Computed values

orthorhombic NiSiTi, dilute Sn impurity
functional: DFT (r2SCAN)
remark: it replaces Si; with a chemical potential of -1.8 eV for the replaced atom
heat of solution from its element: 0.33 eV

InLu2 (P6_3/mmc), (10-10) facet, LuIn termination above 2 Lu
functional: DFT (r2SCAN)
surface energy: 1.18 J/m2

ordered Mg0.5Cd0.5Te (Cm), v_Te, site 2a at 0.31 0 0.44
functional: r2SCAN+rVV10 with HSE06 band edges
transition level above valence band (+2/0): 1.12 eV
transition level below conduction band (+2/0): 1.26 eV
transition level above valence band (0/-1): 1.88 eV
transition level below conduction band (0/-1): 0.51 eV
transition level above valence band (-1/-2): 1.98 eV
transition level below conduction band (-1/-2): 0.41 eV

Mn12P7Sm2 (P-6), (10-10) facet, MnP termination above Mn
functional: DFT (r2SCAN)
work function: 3.74 eV

PSY (Pnma), As_S, site 4c at 0.49 0.25 0.69, in the growth that favours it most
functional: r2SCAN with HSE06 band edges
formation energy with Fermi level in mid gap: 1.35 eV

Sr2Mn2O5 (Pbam), (010) surface, ending in half a plane of O over O and Mn
functional: r2SCAN+U
outer atoms move out from slab middle (O): -0.25 Å

Al4Cr3 (I4/mmm), (101) facet, Al termination above Cr and Al
functional: DFT (r2SCAN)
surface energy: 1.84 J/m2

ordered Ga0.75Al0.25N (Cm), Si_Al, in the growth that favours it most
functional: r2SCAN with HSE06 band edges
remark: further charges may be stable
formation energy with Fermi level in mid gap: -0.32 eV

ZrIn3 (I4/mmm), (101) surface, ending in half a plane of In over In, In and Zr
functional: DFT (r2SCAN)
surface energy: 1.08 J/m2

KInBr4 (Pnna), interstitial H
functional: hybrid DFT (HSE06)
transition level above valence band (+1/-1): 2.77 eV
transition level below conduction band (+1/-1): 1.33 eV

Ca2O4Ti (Pnma), v_Ca, site 4a at 0 0 0
functional: r2SCAN with HSE06 band edges
remark: further charges may be stable
zero phonon line (electron capture at charge -1): 3.75 eV
relaxation energy (electron capture at charge -1): 0.92 eV
mean phonon energy (electron capture at charge -1): 67 meV
lower bound on the Huang Rhys factor (electron capture at charge -1): 13.6
classical barrier to nonradiative capture (electron capture at charge -1): 2.20 eV
emission peak if radiative (electron capture at charge -1): 2.84 eV

ZnAlON (Pmc21), Si on Al's site
functional: hybrid DFT (HSE06)
transition level above valence band (+1/0): 3.40 eV
transition level below conduction band (+1/0): 0.05 eV

sodalite-type Al6Ca4O12Te, v_Al⁰, Al-rich
functional: DFT (r2SCAN)
unrelaxed formation energy: 14.57 eV
change of net moment: 1 μB

C2H4CuN8O2 (P-1), (010) facet, NH termination above N, from the bulk band edges
functional: hybrid DFT (HSE06)
ionization potential: 8.08 eV

ilmenite zinc metastannate, v_Zn, in the growth that favours it most
functional: r2SCAN with HSE06 band edges
formation energy with Fermi level at valence band top (charge +4): 1.87 eV
formation energy with Fermi level at valence band top (charge +3): 2.00 eV
formation energy with Fermi level at valence band top (charge +2): 2.77 eV
formation energy with Fermi level at valence band top (charge 0): 5.00 eV
formation energy with Fermi level at valence band top (charge -1): 5.99 eV
formation energy with Fermi level at valence band top (charge -2): 7.41 eV

MgZnSe2 (P3m1), Se vacancy, site 1a at 0 0 0.62
functional: r2SCAN+rVV10 with HSE06 band edges
remark: further charges may be stable
transition level above valence band (+2/0): 1.81 eV
transition level below conduction band (+2/0): 0.97 eV
transition level above valence band (0/-2): 2.69 eV
transition level below conduction band (0/-2): 0.09 eV